Calculated properties

| Compound | Space group | System | Method | Remark | Result |
|---|---|---|---|---|---|
| CoAl6Si2 | P31m | - | PBEsol | - | electronic DOS in a window of about ±0.4 eV centered on the Fermi energy 0.262 states/eV per atom |
| Ta4Nb5 | P-3m1 | - | PET-OMat-S (machine-learned potential) | - | lowest optical phonon frequency at Γ (imaginary shown as negative) 65.44 cm⁻¹ |
| BaMn2Bi2 | I4/mmm | substitutional Sb impurity at the Bi site (SbBi), 1 of 10 replaced | r2SCAN+rVV10 | not the ground state; doubtful: it includes the strain energy of another functional's geometry | substitution energy -0.44 eV |
| TaMoSi | P-62m | - | PET-OMat-S (machine-learned potential) | - | atomic volume 15.4 A^3/atom |
| Pt2NiCuAl6 | Cm | (010) surface plane, d_slab = 4.1 Å | r2SCAN+rVV10 | doubtful | electronic DOS in a window of about ±0.2 eV centered on the Fermi energy 0.446 states/eV per atom |
| CaLa2Ni4Ga2 | C2/m | substitutional Mn impurity at the Ni site (MnNi) (4-fold site), 1 of 12 replaced | r²SCAN | - | electronic DOS in a window of about ±0.4 eV centered on the Fermi energy 0.624 states/eV per atom; spin polarization near the Fermi level -2.76 %; total magnetization of the cell 3.313 Bohr magnetons; highest spin moment of any atom 3.728 Bohr magnetons |
| D022 vanadium trialuminide | I4/mmm | (100) surface plane, d_slab = 5.6 Å | PET-OMat-S (machine-learned potential) | - | γ_surf 1.84 J/m2 |
| ZrMo2N3 | P6_3/mcm | substitutional B impurity at the N site (BN), 5.56% B-doped | r²SCAN | - | a 5.088 Å; c lattice constant 5.773 Å; average bond length at the dopant site (6 nearest neighbors) 2.252 Å; ΔV_atom/V_atom 0.893 % |
| Nb4W5 | I4/mmm | (100) surface plane, d_slab = 19.2 Å | PBEsol | - | γ_surf 3.89 J/m2 |
| FrTlCl3 | Fm-3m | (110) surface plane, d_slab = 7.8 Å | r²SCAN | - | γ_surf 0.13 J/m2 |
| TaSn2 | I4/mcm | (101) surface plane, d_slab = 8.6 Å | rVV10 | - | work function 4.47 eV |
| Al6PAs3Sb2 | Pm | neutral vacancy on the Sb sublattice (VSb) (site 1 of 2), 24-atom supercell | HSE06 | - | calculated max. energy gap near E_F 0.270 eV; calculated E_gap (HOMO-LUMO) 0.000 eV |